Computed values

Calculations on PdZrF6 (space group R-3) (at 6 GPa) with TM yield a density of electronic states g(E) within roughly 0.2 eV on either side of the Fermi level of 1.090 states/eV per atom.
Calculations on corundum-type Ti2O3 (space group R-3c) (+3% uniaxial strain along [1-100], other dimensions held) with GGA-PBEsol yield a density of electronic states g(E) within roughly 0.2 eV on either side of the Fermi level of 0.553 states/eV per atom, an E(ε) − E(0) of 9.162 meV per atom and a σ_uniaxial (tensile > 0) of 10.01 GPa.
With HSE06+D3(BJ), we obtain for the tantalum niobium telluride TaNbTe (space group P4mm, tetragonal) a density of electronic states g(E) within roughly 0.2 eV on either side of the Fermi level of 0.532 states/eV per atom, a Voigt–Reuss–Hill shear modulus of 52.40 GPa, a Young's modulus (Voigt–Reuss–Hill average) of 135.6 GPa, a C11 of 246.8 GPa, a C12 of 129.8 GPa and a C13 of 53.92 GPa.
With r²SCAN, we obtain for the Zr-Ti-Co-Pb compound ZrTi3Co2Pb2 (space group Pm, monoclinic) a density of electronic states g(E) within roughly 0.2 eV on either side of the Fermi level of 0.744 states/eV per atom.
Calculations on PtRhNiAl3 (space group P4mm) (+2.4% uniaxial strain along [110], other dimensions held) with r2SCAN+rVV10 yield a density of electronic states g(E) within roughly 0.2 eV on either side of the Fermi level of 0.371 states/eV per atom, an E(ε) − E(0) of 7.192 meV per atom and a σ_uniaxial (tensile > 0) of 7.069 GPa.
Calculations on the barium strontium mercury antimonide BaSrHg2Sb2 (space group P-3m1, trigonal) (P = 2 GPa) with WC yield a density of electronic states g(E) within roughly 0.2 eV on either side of the Fermi level of 0.313 states/eV per atom.
With GGA-PBEsol, we obtain for CaPdSb (space group P63/mmc) a density of electronic states g(E) within roughly 0.2 eV on either side of the Fermi level of 0.875 states/eV per atom.
Calculations on SnSi4C (space group Imm2, orthorhombic) ((001) biaxial strain, ε = -1.2%) with GGA-PBEsol yield a density of electronic states g(E) within roughly 0.2 eV on either side of the Fermi level of 0.243 states/eV per atom, an E(ε) − E(0) of 2.653 meV per atom and a mean in-plane normal stress in the tension-positive convention of -1.944 GPa.